First-principles data

## ordered Ta0.5Nb0.5N [Imm2, orthorhombic]
SevenNet-0+D3(BJ) (machine-learned potential) results
lowest optical phonon at the zone centre (negative if imaginary): 137.4 cm⁻¹

## RbPb2I5 [I4/mcm, tetragonal], under biaxial strain of +1.5% in the (110) plane
DFT-PBEsol results
lattice constant a: 8.900 Å
lattice constant c: 15.68 Å
density: 6.068 g/cm³
mean distance to the nearest neighbour: 3.242 Å
shortest distance from Pb to its first shell of neighbours: 3.123 Å
longest distance from Pb to its first shell of neighbours: 3.519 Å